{"compound": "N diffusion along the coincidence interface of Rh(111) with N-terminated wurtzite AlN(000-1)", "system": "matched at 4:3 surface cells, rotated by 30°, AlN strained by -0.1% and -0.1%", "method": "PBEsol", "remark": "the same calculation in r2SCAN missed its lab check; an idealized interface", "energy of the substitutional N above the most stable state of N there [eV]": 0.01, "energy of the interstitial N above the most stable state of N there [eV]": 0.00}